DFT results

| Crystal | System | Theory | Remark | E_th (thermochemical, 0 K) [eV] |
|---|---|---|---|---|
| gas-phase dissociative ionization e⁻ + InCl2(SMe) → InCl(SMe)⁺ + Cl + 2 e⁻ | - | B2GP-PLYP-D3(BJ)//ωB97X-D3(BJ) | not checked against measurements | 11.08 |
| gas-phase dissociative ionization e⁻ + Cu(acac)(PH3) → Cu(acac)⁺ + PH3 + 2 e⁻ | acac: acetylacetonato | r2SCAN-D4//ωB97X-D3(BJ) | not checked against measurements; the double hybrid and the other functionals disagree | 8.93 |
| the gas-phase ion-pair formation e⁻ + AsH2Ph → AsHPh⁺ + H⁻ + e⁻ | - | CCSD(T)//ωB97X-D3(BJ) | not checked against measurements | 9.86 |
| gas-phase ion-pair formation e⁻ + Si(NHtBu) → Si⁻ + NHtBu⁺ (rearranged) + e⁻ | - | B2GP-PLYP-D3(BJ)//ωB97X-D3(BJ) | not checked against measurements | 7.85 |
| dissociative electron ionisation of an isolated TaO(OH)3 molecule into TaO(OH)2⁺, neutral OH and 2 outgoing electrons | - | ωB97M-V//ωB97X-D3(BJ) | not checked against measurements | 13.28 |
| gas-phase dissociative ionization e⁻ + Ti(NMe2) → Ti⁺ + NMe2 + 2 e⁻ | - | r2SCAN-D4//ωB97X-D3(BJ) | not checked against measurements; a ground state's spin is unsure | 9.59 |
| dissociative (e,2e) reaction of gas-phase WCl leading to Cl⁺ and atomic W | - | CCSD(T)//ωB97X-D3(BJ) | not checked against measurements; a ground state's spin is unsure | 17.04 |
| dissociative attachment process e + PdCl2 → Cl⁻ + PdCl in the gas phase | - | ωB97M-V//ωB97X-D3(BJ) | not checked against measurements | -1.51 |
| the gas-phase dissociative electron attachment e⁻ + GeCl2(OH2) → GeCl(OH2) + Cl⁻ | - | r2SCAN-D4//ωB97X-D3(BJ) | not checked against measurements | 0.64 |
| gas-phase ion-pair formation e⁻ + Si(SiMe3)F3 → SiF3⁻ + SiMe3⁺ + e⁻ | - | B2GP-PLYP-D3(BJ)//ωB97X-D3(BJ) | not checked against measurements | 7.56 |
| the gas-phase dissociative electron attachment e⁻ + ZnMe(SMe) → ZnMe + SMe⁻ | - | r2SCAN-D4//ωB97X-D3(BJ) | not checked against measurements | 1.60 |
| the gas-phase dissociative ionization e⁻ + CHF2I → CHF2⁺ + I + 2 e⁻ | - | PBE0-D3(BJ)//ωB97X-D3(BJ) | - | 10.98 |
| dissociative attachment process e + GeH3Cl → H⁻ + GeH2Cl in the gas phase | - | ωB97M-V//ωB97X-D3(BJ) | not checked against measurements | 2.72 |
| gas-phase reaction e + CHFClI → CHFI + Cl⁺ + 2e | - | ωB97M-V//ωB97X-D3(BJ) | - | 16.44 |
| gas-phase ion-pair formation e⁻ + V(OiPr)2 → V(OiPr)⁺ + OiPr⁻ + e⁻ | - | r2SCAN-D4//ωB97X-D3(BJ) | not checked against measurements | 9.37 |
| gas-phase dissociative electron attachment e⁻ + GeF4(SMe2) → GeF3(SMe2) + F⁻ | - | r2SCAN-D4//ωB97X-D3(BJ) | not checked against measurements | 1.66 |
| the gas-phase dissociative ionization e⁻ + Hf(tBu)(OMe)3 → Hf(tBu)(OMe)2 + OCH3⁺ (rearranged) + 2 e⁻ | - | PBE0-D3(BJ)//ωB97X-D3(BJ) | not checked against measurements | 12.50 |
| the gas-phase dissociative electron attachment e⁻ + GaMe(iPr) → Ga(iPr) + CH3⁻ | - | r2SCAN-D4//ωB97X-D3(BJ) | not checked against measurements | 1.62 |
| the gas-phase ion-pair formation e⁻ + InHMe2 → InHMe⁺ + CH3⁻ + e⁻ | - | B2GP-PLYP-D3(BJ)//ωB97X-D3(BJ) | not checked against measurements | 8.90 |
| gas-phase dissociative ionization e⁻ + IrCp(CO)(CNMe) → Ir(CO)(CNMe) + Cp⁺ + 2 e⁻ | CNMe: methyl isocyanide | ωB97M-V//ωB97X-D3(BJ) | not checked against measurements | 12.07 |
| gas-phase dissociative electron attachment e⁻ + C3H6 → allyl + H⁻ | parent molecule: propene, allyl: allyl radical | r2SCAN-D4//ωB97X-D3(BJ) | not checked against measurements | 2.74 |
| dissociative attachment process e + VO2(OH) → O + VO(OH)⁻ in the gas phase | - | B2GP-PLYP-D3(BJ)//ωB97X-D3(BJ) | not checked against measurements | 5.13 |
| gas-phase dissociative electron attachment e⁻ + WCl5(NHMe) → WCl5⁻ + NHMe | - | B2GP-PLYP-D3(BJ)//ωB97X-D3(BJ) | not checked against measurements | -0.74 |
| gas-phase dissociative electron attachment e⁻ + ZnMePh → ZnMe⁻ + Ph | - | PBE0-D3(BJ)//ωB97X-D3(BJ) | not checked against measurements | 2.65 |
| gas-phase ion-pair formation e⁻ + GeMe(OMe) → Ge(OMe)⁺ + CH3⁻ + e⁻ | - | r2SCAN-D4//ωB97X-D3(BJ) | not checked against measurements | 9.29 |
| gas-phase dissociative ionization e⁻ + Sc(vinyl)Cl2 → ScCl2⁺ + C2H3 + 2 e⁻ | - | r2SCAN-D4//ωB97X-D3(BJ) | not checked against measurements | 10.39 |
| dissociative attachment process e + AsO2Br → O⁻ + AsOBr in the gas phase | - | ωB97M-V//ωB97X-D3(BJ) | not checked against measurements | 1.25 |
| gas-phase dissociative electron attachment e⁻ + InMeEt → InEt⁻ + CH3 | - | r2SCAN-D4//ωB97X-D3(BJ) | not checked against measurements | 0.77 |
| gas-phase reaction e + SO2H2 → S(O)H2 + O⁺ + 2e | - | r2SCAN-D4//ωB97X-D3(BJ) | not checked against measurements | 18.18 |
| gas-phase ion-pair formation e⁻ + ZnEt(NHtBu) → Zn(NHtBu)⁻ + C2H5⁺ + e⁻ | - | PBE0-D3(BJ)//ωB97X-D3(BJ) | not checked against measurements | 9.82 |
| gas-phase dissociative attachment (e + Pt(CO) → CO + Pt⁻) | - | ωB97M-V//ωB97X-D3(BJ) | not checked against measurements; includes a large, rough spin-orbit shift | 0.79 |
| gas-phase DEA channel ZrCl3(NH2) + e⁻ → ZrCl3 + NH2⁻ | - | r2SCAN-D4//ωB97X-D3(BJ) | not checked against measurements | 3.59 |